Crystal	Space group	Theory	Calculated bandgap [eV]
Co3NiCu6	C2	r2SCAN meta-GGA	0.00